With hybrid DFT (HSE06), we obtain for a Ca_Zr-N_O pair in monoclinic ZrO2 (charge +2, spin 1/2, on the O site with 3 Zr at a mean 2.09 Å, about C1 symmetry, nucleus: N with 2 O at 1.33 to 1.37 Å, 2 Zr at 2.48 to 2.58 Å and 1 Ca at 2.94 Å, part of the defect and with the most spin) an isotropic ¹⁴N hyperfine coupling a of 41.4 MHz, an axial ¹⁴N hyperfine coupling b (A∥ = a + 2b) of 40.2 MHz, a quadrupole coupling eQVzz/h of ¹⁴N of 4.90 MHz, a field-gradient asymmetry η of 0.39, a net spin on the atom (in its Voronoi cell) of 0.650 electrons and a net s spin on the atom (in its PAW sphere) of 0.022 electrons.